Calculated properties

Formula; Space group; Method; Result
SrIn4; I4/mmm; DFT (r2SCAN); "In–In nearest-neighbor distance 2.78 Å; minimum Sr–In interatomic distance 3.74 Å"
monoclinic C7H8S; P2_1/c; DFT (r2SCAN); r2SCAN gap without SOC 3.89 eV
triclinic C32H28Br2CuN4; P-1; r2SCAN+rVV10; "depth of the opposite-spin VBM below the overall VBM 0.29 eV; spin splitting between the conduction band edges 1.77 eV"
monoclinic Rb3UF7; Cm; r2SCAN+U; "fluorine 2p occupation number per atom 5.6; occupied F 2p band centre relative to the VBM -4.46 eV"